Calculated properties

## cubic Fr2AgGaF6 (#225), -0.75% biaxial strain in the (111) plane
HSE06 hybrid DFT results
lowest ω_opt(Γ) (< 0 if imaginary): 56.79 cm-1

## tetragonal H4NI
HSE06+D3 results
lowest ω_opt(Γ) (< 0 if imaginary): 52.72 cm-1

## cubic BaZrO3 (#221), -2% uniaxial strain along [001]
DFT (PBEsol) results
lowest ω_opt(Γ) (< 0 if imaginary): 70.97 cm-1
mean electronic dielectric constant ε_∞: 4.935
directionally averaged long-wavelength refractive index: 2.221
n_e − n_o: 0.009
measured: unstrained BaZrO3 (Pm-3m): electronic permittivity = 4

## delta-WN (P-6m2), +2% biaxial strain in the (10-10) plane
DFT (PBEsol) results
lowest ω_opt(Γ) (< 0 if imaginary): 428.9 cm-1